Simulation summary

Q: What does DFT (PBEsol) give for the (100) Sr₅Se₄Te surface (I4/m) (film thickness 9.9 Å)?
A: The electron affinity χ is 2.43 eV.

Task: estimate the r2SCAN+SOC result for Ag₂TcI₆ (R3̄).
Answer: average DOS within approximately ±0.4 eV of the Fermi level 0.813 states/eV per atom

Task: estimate the DFT-LDA result for a sheet of Ga₂SeS (R3m) (1 monolayer) (remark: doubtful).
Answer: electron affinity χ 3.82 eV

Task: estimate the r2SCAN meta-GGA result for HgAsP (R3m) (remark: without LO-TO splitting).
Answer: ω_max(Γ) 427 cm^-1

Task: estimate the r2SCAN+D3(BJ)-ATM result for a sheet of PdSnSe3 (P21/m) (2 layers) (remark: doubtful: the k-mesh, or the interpolation on it, may be too coarse).
Answer: average DOS within approximately ±0.2 eV of the Fermi level 0.375 states/eV per atom

Task: estimate the r2SCAN meta-GGA result for a sheet of Ge4Se3Te (P21/m) (1 layer).
Answer: electron affinity χ 3.29 eV

Q: What does SCAN give for a neutral Al vacancy (next to 6 Al, 2 Au and 6 Pd) in Pd5AuAl6 (P2/m) (24-atom cell, from the pure elements) (remark: doubtful: it includes the strain energy of another functional's geometry)?
A: The energy of formation is 1.79 eV.

Q: What does r2SCAN meta-GGA give for the (110) TiIrZnGa surface (F4̄3m) (film thickness 10.8 Å)?
A: The mean nearest-neighbour distance is 2.560 Å, the slab thickness between the outermost nuclei is 9.636 Å and the minimum distance between any two atoms is 2.458 Å.

Task: estimate the r2SCAN meta-GGA result for substitutional Hf on the In site (site 2 of 2) in In₂Al₂BAs₅ (R3m) (site fraction 1/8).
Answer: cell parameter a 4.017 Å, unit cell dimension c 50.03 Å, average distance from the dopant site to its 4 nearest neighbors 2.559 Å and per-atom volume change ΔV/V_0 -0.022 %

Task: estimate the DFT (PBEsol) result for substitutional Cu on the Sn site in SnGe₅SeTe₅ (P1) (site fraction 1/4) (remark: doubtful).
Answer: ΔE_sub 0.86 eV

Task: estimate the PET-MAD-S 1.6 (machine-learned potential) result for InZr5N4 (C2/m).
Answer: bulk modulus K 154 GPa

Task: estimate the DFT (PBEsol) result for the (010) FeCr₂S₄ surface (C2/m) (film thickness 4.7 Å).
Answer: workfunction 5.18 eV

Task: estimate the GAM result for substitutional N on the Se site (site 4 of 4) in Pb₅Sn₂Se₇ (C2/m) (site fraction 1/14).
Answer: calculated E_gap (HOMO-LUMO) 0.000 eV

Task: estimate the PET-OMAD-S (machine-learned potential) result for a neutral Sr antisite on the Mg site (next to 8 Mg, 2 Sr and 2 Zn) in SrMg₄Zn (Pmma) (24-atom supercell, referenced to the pure elements).
Answer: energy of formation 0.54 eV

Q: What does DFT (PBEsol) give for the (110) surface of Rh4PdGa5 (P4/mmm) (8.4 Å film)?
A: The calculated band gap is 0.00 eV.

Task: estimate the PBEsol+DMFT result for NbIr₂Co (P4/mmm).
Answer: largest screened d-shell local moment in the paramagnetic phase 0.168 μB and largest unscreened (instantaneous) d-shell local moment 1.698 μB